## Zr₂Se (P6₃/mmc), +1.5% biaxial strain in the (11-20) plane
TPSS results
density of states within about 0.2 eV of the Fermi energy: 0.543 states/eV per atom

## Ti3AuN (Pm-3m), +3% biaxial strain in the (001) plane, other dimensions held
PBEsol results
density of states within about 0.2 eV of the Fermi energy: 0.937 states/eV per atom
spin polarization near EF: 24.07 %
largest local spin magnetic moment μ_spin: 0.192 μ_B
strain energy: 31.54 meV/atom
mean in-plane normal stress in the tension-positive convention: 11.69 GPa

## Ti3Ir2NiZn3 (P-62m), on the lattice of Ti3Ir2NiAl3
optPBE-vdW results
remark: doubtful: the average over energy may be far from the value at the Fermi level itself, and can even change the other way
density of states within about 0.2 eV of the Fermi energy: 0.771 states/eV per atom

## ordered Hf₀.₂₅Ti₀.₇₅N (I4/mmm)
LDA results
density of states within about 0.2 eV of the Fermi energy: 0.418 states/eV per atom

## Sn₂Cr (I4/mmm)
optB88-vdW results
density of states within about 0.2 eV of the Fermi energy: 0.436 states/eV per atom
mean magnitude of the group velocity on the Fermi surface: 1.779 10⁵ m/s
VRH shear modulus G: 55.36 GPa
VRH Young's modulus: 139.7 GPa
second-order elastic constant C11: 162.6 GPa
second-order elastic constant C12: 70.54 GPa

## GaZnCa₂ (Fm3̄m)
PBEsol+D3 results
density of states within about 0.2 eV of the Fermi energy: 0.552 states/eV per atom
mean magnitude of the group velocity on the Fermi surface: 6.755 10⁵ m/s

## Sn₂Cu₅Ag (Amm2)
OFR2 results
remark: doubtful
density of states within about 0.2 eV of the Fermi energy: 0.285 states/eV per atom

## AlRuTi₄N₂ (P6̄m2)
r2SCAN results
density of states within about 0.2 eV of the Fermi energy: 0.559 states/eV per atom

## Mg4IrPdIn2 (P-6m2)
SG4 results
density of states within about 0.2 eV of the Fermi energy: 0.499 states/eV per atom

## GaLa₃C (Pm3̄m)
optPBE-vdW results
density of states within about 0.2 eV of the Fermi energy: 0.777 states/eV per atom
VRH shear modulus G: 34.78 GPa
VRH Young's modulus: 86.54 GPa
second-order elastic constant C11: 111.3 GPa
second-order elastic constant C12: 28.88 GPa
second-order elastic constant C44: 31.06 GPa

## copper gallium diselenide (P3m1)
MS-PBEl results
density of states within about 0.2 eV of the Fermi energy: 0.151 states/eV per atom
mean magnitude of the group velocity on the Fermi surface: 2.618 10⁵ m/s

## InBa₅ (P4/mmm), +2.4% biaxial strain in the (100) plane, other dimensions held
rev-vdW-DF2 results
density of states within about 0.2 eV of the Fermi energy: 1.479 states/eV per atom

## MoCu₂Br₆ (R3̄), -1.2% biaxial strain in the (0001) plane
LDA results
density of states within about 0.2 eV of the Fermi energy: 0.479 states/eV per atom
spin polarization near EF: 99.71 %
largest local spin magnetic moment μ_spin: 2.040 μ_B

## TaW (Fd3̄m), on the lattice of WMo
r2SCAN results
density of states within about 0.2 eV of the Fermi energy: 0.637 states/eV per atom
Drude plasma energy ħω_p averaged over directions: 8.450 eV
orientation-averaged ρλ product: 6.146 10⁻¹⁶ Ω m²

## W2IrNi (Pmmm), on the lattice of W2IrPt
LDA results
density of states within about 0.2 eV of the Fermi energy: 0.791 states/eV per atom
mean magnitude of the group velocity on the Fermi surface: 3.512 10⁵ m/s

## AlZn₂AgLa (Imm2)
LDA results
density of states within about 0.2 eV of the Fermi energy: 0.683 states/eV per atom

## NiIr3Co4 (C222)
r2SCAN+rVV10 results
density of states within about 0.2 eV of the Fermi energy: 0.923 states/eV per atom
spin polarization near EF: -28.24 %
largest local spin magnetic moment μ_spin: 2.059 μ_B

## CuRhIr₂ (Pmm2)
rMS-RPBEl results
density of states within about 0.2 eV of the Fermi energy: 1.014 states/eV per atom
mean magnitude of the group velocity on the Fermi surface: 3.477 10⁵ m/s

## Cd₂Sc₂C (R3̄m)
HSE06 results
density of states within about 0.2 eV of the Fermi energy: 0.433 states/eV per atom

## ordered BaGa₁.₅Al₀.₅ (Cm)
PBEsol results
density of states within about 0.2 eV of the Fermi energy: 0.503 states/eV per atom
Drude plasma energy ħω_p averaged over directions: 3.360 eV
orientation-averaged ρλ product: 21.66 10⁻¹⁶ Ω m²

## BiSn₂Be₂Sb₃ (C2)
PBEsol results
density of states within about 0.2 eV of the Fermi energy: 0.037 states/eV per atom

## In₄N₂PBi (P3m1)
PBEsol+D3(BJ) results
density of states within about 0.2 eV of the Fermi energy: 0.249 states/eV per atom

## Mo₅Nb₃ (Cmmm)
PBEsol results
density of states within about 0.2 eV of the Fermi energy: 0.552 states/eV per atom
VRH shear modulus G: 97.08 GPa
VRH Young's modulus: 257.0 GPa
Poisson's ratio from the Hill-averaged bulk and shear moduli: 0.324
polycrystalline longitudinal sound velocity: 6.162 km/s
polycrystalline shear wave velocity: 3.147 km/s

## ordered Hf₀.₅Zr₁.₅P (I4mm)
PBEsol results
density of states within about 0.2 eV of the Fermi energy: 0.539 states/eV per atom
VRH shear modulus G: 67.04 GPa
VRH Young's modulus: 174.9 GPa
second-order elastic constant C11: 205.3 GPa
second-order elastic constant C12: 146.6 GPa
second-order elastic constant C13: 84.48 GPa

## Ta2NbAsP2 (Amm2), -1% uniaxial strain along [001]
PBEsol results
density of states within about 0.2 eV of the Fermi energy: 0.166 states/eV per atom
strain energy: 1.109 meV/atom
tension-positive uniaxial stress: -2.155 GPa

## Sn₂Au₂La (P2₁/m)
TPSS results
remark: doubtful
density of states within about 0.2 eV of the Fermi energy: 0.367 states/eV per atom

## TiKF₂Cl₂ (P4/mmm)
r2SCAN+SOC results
density of states within about 0.2 eV of the Fermi energy: 0.356 states/eV per atom
largest local spin magnetic moment μ_spin: 0.904 μ_B
magnitude of the largest atomic orbital magnetic moment: 0.026 μ_B

## InNi₃Zn₂ (R3̄m)
PBEsol results
density of states within about 0.2 eV of the Fermi energy: 0.849 states/eV per atom
VRH shear modulus G: 34.08 GPa
VRH Young's modulus: 93.64 GPa
second-order elastic constant C11: 184.2 GPa
second-order elastic constant C12: 123.6 GPa
second-order elastic constant C13: 96.00 GPa

## Zn₃Ir₂ (R3̄m)
PBEsol results
density of states within about 0.2 eV of the Fermi energy: 0.884 states/eV per atom
second-order elastic constant C11: 315.3 GPa
second-order elastic constant C12: 146.6 GPa
second-order elastic constant C13: 134.6 GPa
second-order elastic constant C33: 274.9 GPa
second-order elastic constant C44: 24.99 GPa

## Pt₈Zr (I4/mmm), on the lattice of WPt8
HSE06 results
density of states within about 0.2 eV of the Fermi energy: 0.682 states/eV per atom

## Co₅AlTa₂ (C222)
PBEsol results
density of states within about 0.2 eV of the Fermi energy: 0.920 states/eV per atom
spin polarization near EF: -28.08 %
largest local spin magnetic moment μ_spin: 0.784 μ_B

## LaY (P6̄m2)
PBEsol results
density of states within about 0.2 eV of the Fermi energy: 1.926 states/eV per atom
mean magnitude of the group velocity on the Fermi surface: 2.705 10⁵ m/s
VRH shear modulus G: 17.11 GPa
VRH Young's modulus: 43.97 GPa
second-order elastic constant C11: 56.59 GPa
second-order elastic constant C12: 19.63 GPa